DFT results

formula & symmetry & case & functional & electronic DOS in a window of about ±0.2 eV centered on the Fermi energy [states/eV per atom] \\
\hline
ordered W$_{1.5}$Mo$_{0.5}$Ru & #123 & - & BLYP+SOC & 1.181 \\
Cu2ZnGeSe3Te & Cm & on the lattice of Cu2CdGeSe3Te & r2SCAN meta-GGA & 0.054 \\